Calculated properties

formula	symmetry	system	theory	remark	result
Sr₂SF₂	P3̄m1	-	AM05	doubtful	hole mass (harmonic mean over directions) 1.518 m_e
PdYAs	F4̄3m	-	r2SCAN	-	hole mass (harmonic mean over directions) 0.113 m_e
AlAgSc	P6̄m2	-	PBEsol	-	bulk modulus 92 GPa
HfZr2Co3Zn3In3	Imm2	+0.5% biaxial strain in the (001) plane	r2SCAN	-	lattice constant a 4.519 Å; lattice constant b 13.55 Å; lattice constant c 6.306 Å; density 9.277 g/cm³; mean distance to the nearest neighbour 2.738 Å; shortest distance from Hf to its first shell of neighbours 2.723 Å
Al₂CaP₂	R3̄m	-	SevenNet-0 (machine-learned potential)	-	lowest optical phonon at the zone centre (negative if imaginary) 102.6 cm⁻¹
Ga₂NP	P3m1	-1.2% biaxial strain in the (10-10) plane	r2SCAN	doubtful: the average over energy may be far from the value at the Fermi level itself, and can even change the other way	density of states within about 0.2 eV of the Fermi level 0.059 states/eV per atom
HgCdSeTe	P3m1	-	Stillinger-Weber (force field)	-	lowest optical phonon at the zone centre (negative if imaginary) 32.92 cm⁻¹
ScAgSiSe₄	I4̄	-	HSE06	-	formation energy -0.87 eV/atom